- high-pressure UO3, niobium-on-uranium substitution (Nb_U), 1 in 8: PBEsol net spin magnetic moment per cell 1 μB, largest local spin magnetic moment μ_spin 0.544 μB
- 2H-ScCuO2 (P63/mmc), Hg substituting for Cu, 1 in 8: AK13 net spin magnetic moment per cell 0.999 μB, largest local spin magnetic moment μ_spin 0.251 μB